Calculated properties

According to PBEsol, TiMo₂V in F-43m has a near-Fermi-level density of states (DOS, window half-width ≈ 0.2 eV) of 1.263 states/eV per atom, a ⟨v_F⟩ of 4.442 10⁵ m/s, a Hill shear modulus of 61.19 GPa, an E_Hill of 167.4 GPa, a single-crystal elastic constant C11 of 331.0 GPa and a single-crystal elastic constant C12 of 152.6 GPa. According to rVV10, LuHBr in R-3m (constrained to the LuHCl lattice) has a near-Fermi-level density of states (DOS, window half-width ≈ 0.2 eV) of 0.124 states/eV per atom. At the r2SCAN level, Sc2CuAl3 in Cm shows a near-Fermi-level density of states (DOS, window half-width ≈ 0.2 eV) of 0.622 states/eV per atom, an intraband plasma frequency ω_p (isotropic average) of 4.010 eV and a (ρλ)_avg over directions of 13.16 10⁻¹⁶ Ω m². According to r2SCAN, Au2Al in P63/mmc (remark: doubtful: it relaxed to a cell whose proportions differ from the given one's by over 8%) has a near-Fermi-level density of states (DOS, window half-width ≈ 0.2 eV) of 0.250 states/eV per atom. According to r²SCAN-L, ZrTiPd in P4/mmm has a near-Fermi-level density of states (DOS, window half-width ≈ 0.2 eV) of 0.744 states/eV per atom. At the AM05 level, ZrSi₂CGe₂ in Imm2 shows a near-Fermi-level density of states (DOS, window half-width ≈ 0.2 eV) of 0.338 states/eV per atom. According to PBEsol, La2Pd3 in Immm has a near-Fermi-level density of states (DOS, window half-width ≈ 0.2 eV) of 0.719 states/eV per atom, a Hill shear modulus of 16.79 GPa, an E_Hill of 47.62 GPa, a Poisson's ratio from the Hill-averaged bulk and shear moduli of 0.418, a longitudinal wave speed c_L in a polycrystal of 3.609 km/s and a shear sound speed (polycrystalline) of 1.356 km/s. At the HISS level, HfPdAgSn in F-43m shows a near-Fermi-level density of states (DOS, window half-width ≈ 0.2 eV) of 0.280 states/eV per atom, a ⟨v_F⟩ of 8.620 10⁵ m/s, a Hill shear modulus of 24.95 GPa, an E_Hill of 70.68 GPa, a single-crystal elastic constant C11 of 145.5 GPa and a single-crystal elastic constant C12 of 139.6 GPa. According to HSE06, Sc3Sb2Se in Immm has a near-Fermi-level density of states (DOS, window half-width ≈ 0.2 eV) of 0.288 states/eV per atom. At the PBEsol level, ZrPdGe in P-6m2 shows a near-Fermi-level density of states (DOS, window half-width ≈ 0.2 eV) of 0.426 states/eV per atom, a ⟨v_F⟩ of 4.874 10⁵ m/s, a Hill shear modulus of 71.76 GPa, an E_Hill of 187.1 GPa, a single-crystal elastic constant C11 of 291.1 GPa and a single-crystal elastic constant C12 of 133.9 GPa. According to PBEsol, VWCN in P3m1 (+1.6% axial strain along [11-20] at fixed cross-section) has a near-Fermi-level density of states (DOS, window half-width ≈ 0.2 eV) of 0.231 states/eV per atom, a ⟨v_F⟩ of 2.694 10⁵ m/s, a ΔE vs. the undeformed cell of 4.935 meV atom⁻¹ and an applied uniaxial stress (σ > 0 for tension) of 10.36 GPa. According to GFN1-xTB (tight binding), Ti₂S in P-3m1 has a near-Fermi-level density of states (DOS, window half-width ≈ 0.2 eV) of 2.703 states/eV per atom and a ⟨v_F⟩ of 0.674 10⁵ m/s.